Compound  Symmetry  Functional  Result
monoclinic SrPd<sub>2</sub>Sb<sub>2</sub>  P2<sub>1</sub>/m, no. 11  DFT (r2SCAN)  average Bader charge of Sr 1.44 e; average Bader charge of Pd -0.66 e; average Bader charge of Sb -0.06 e
orthorhombic Cm<sub>3</sub>SbO<sub>7</sub>  Cmcm, no. 63  DFT (r2SCAN)  electron DOS effective mass 0.44 m_0; N<sub>c</sub> at 300 K 7.3e+18 per cm³; E(next same-spin CB) − E(lowest CB) 1.20 eV; hole effective mass m<sub>p</sub>* 9.2 m_0; density of states effective mass of holes 11 m_0; VB effective density of states at 300 K 9e+20 per cm³
AgZn3Ga  Cmcm  DFT (r2SCAN)  unscreened intraband plasma energy 7.14 eV; lowest bare plasma energy over all polarisations 6.39 eV; lowest bulk plasmon energy 11.87 eV; LSPR quality factor −ε′/ε″ (λ = 633 nm) 0.45; α<sub>s</sub> (opaque sample) 24 %; visible light transmittance of a 10 nm film 10 %
tetragonal CaScRh  P4/nmm, no. 129  DFT (r2SCAN)  V/N 23.6 Å³ per atom